DFT results

Formula, Space group, Theory, Result
SrBiSbO6, "P-31c, no. 163", r²SCAN, average phonon frequency of the Sr atoms 124 cm^-1; average phonon frequency of the Bi atoms 158 cm^-1; average phonon frequency of the Sb atoms 230 cm^-1; average phonon frequency of the O atoms 432 cm^-1
SrCaZn2F8, "I-4, no. 82", r²SCAN, average phonon frequency of the Sr atoms 155 cm^-1; average phonon frequency of the Ca atoms 223 cm^-1; average phonon frequency of the Zn atoms 183 cm^-1; average phonon frequency of the F atoms 272 cm^-1
CaLaMgAl2Si3O12(OH), P21/m, r²SCAN, average phonon frequency of the Ca atoms 207 cm^-1; average phonon frequency of the La atoms 127 cm^-1; average phonon frequency of the Mg atoms 323 cm^-1; average phonon frequency of the Al atoms 426 cm^-1; average phonon frequency of the H atoms 1715 cm^-1; average phonon frequency of the Si atoms 597 cm^-1
Cs7Cd3Br13, "I4/mcm, no. 140", r2SCAN+rVV10, average phonon frequency of the Cs atoms 52 cm^-1; average phonon frequency of the Cd atoms 105 cm^-1; average phonon frequency of the Br atoms 83 cm^-1
CsTbCdTe3, "Cmcm, no. 63", r2SCAN+rVV10, average phonon frequency of the Cs atoms 53 cm^-1; average phonon frequency of the Tb atoms 88 cm^-1; average phonon frequency of the Cd atoms 100 cm^-1; average phonon frequency of the Te atoms 97 cm^-1
AgGaTe2, "P-4m2, no. 115", r2SCAN+rVV10, average phonon frequency of the Ag atoms 83 cm^-1; average phonon frequency of the Ga atoms 155 cm^-1; average phonon frequency of the Te atoms 111 cm^-1
Ba4RhO6, "R-3c, no. 167", r²SCAN, first moment of the normalized phonon density of states 238 cm^-1; Debye temperature θD from the average phonon frequency 456 K; maximum phonon gap 19 cm^-1; phonon zero-point energy EZP 44.2 meV per atom; cV(298 K) 0.321 J g⁻¹ K⁻¹
SrO2, "I4/mmm, no. 139", r²SCAN, average phonon frequency of the Sr atoms 138 cm^-1; average phonon frequency of the O atoms 323 cm^-1